DFT results

Within r2SCAN with hybrid band edges, GaN with an a-Al₀.₅B₀.₅O₁.₀₉N₀.₂₇ overlayer (remark: a learned potential made the glass; this method failed a lab check: barrier for electrons) is found to have an electron barrier of 3.22 eV.
the LaB₆/O-terminated diamond(110) metal-semiconductor junction was studied in r2SCAN with HSE06 band edges (remark: this method failed its lab check), where its electron barrier equals 1.79 eV and its hole barrier equals 3.50 eV.
the Ti₅Ge₃/AlGaN₂(101̄0) metal-semiconductor junction was studied in r2SCAN, where its interface energy equals 0.87 J/m².
the RhSi/Ge(111) metal-semiconductor junction was studied in r2SCAN with HSE06 band edges, where its electron barrier equals 0.73 eV and its hole barrier equals -0.08 eV.
Within r2SCAN+rVV10, P6₂22 NbGe₂(0001) on a P6̄m2 MoC(112̄0) substrate is found to have a work of separation of 3.64 J/m², a shortest distance across of 2.28 Å and a contact potential of 0.16 eV.
Within r2SCAN with hybrid band edges, GaN with an a-Ti₀.₈Pr₀.₂O₁.₉ overlayer (remark: a learned potential made the glass; 4f levels left out) is found to have a hole barrier of 0.809 eV.
the V₃Ge/AlN(101̄0) metal-semiconductor junction was studied in r2SCAN with HSE06 band edges (remark: this method failed its lab check), where its electron barrier equals 2.24 eV and its hole barrier equals 3.37 eV.
Within r2SCAN with HSE06 band edges, crystalline Nb3Zn on amorphous ZrO2 with 4.5 O/nm² between them (remark: a learned potential made the glass; doubtful) is found to have a hole barrier of 3.979 eV.
Within r2SCAN+rVV10, Fm3̄m MgO(100) on an Im3̄m Nb(100) substrate (remark: this method missed its lab check) is found to have a static permittivity of the film along the normal of 9.80.
Within r2SCAN with HSE06 band edges, the PdTe₂/AlN(0001̄) metal-semiconductor junction (remark: this method failed its lab check) is found to have an electron barrier of 2.82 eV and a hole barrier of 2.79 eV.
P-3m1 SnS2(0001) on P63mc AlN(0001)A was studied in r2SCAN+rVV10 with HSE06 band edges, where its valence offset (film less substrate) equals 1.54 eV and its conduction offset (film less substrate) equals -1.82 eV.
Within r2SCAN with HSE06 band edges, HfC on Ge(111) (remark: this method failed its lab check) is found to have an electron barrier of 0.49 eV and a hole barrier of 0.17 eV.